Simulation summary

W3VN4 (P3m1) / DFT-PBEsol / minimum optical phonon frequency ω_min at the Γ point (imaginary modes negative) 33.86 cm-1
tetragonal Ba₂TaSnO₆ (P4/mmm), uniaxially strained by -1.5% along [110] / MACE-MPA-0 (machine-learned potential) / cell volume per atom 14.9 A^3/atom
cubic Ba₂CrNbO₆ (Fm-3m) / DFT-HSE06 (remark: not the ground state) / computed bandgap 3.47 eV
tetragonal AgAlSiTe₄ (I-4) / DFT-PBEsol / direction-averaged optical dielectric constant 10.73 / orientationally averaged refractive index in the long-wavelength limit 3.276